DFT results

crystal	symmetry	method	ΔE_f [eV/atom]
Ti-Ga-Al compound Ti₃Ga₃Al₂	No. 47	r²SCAN+SOC	-0.48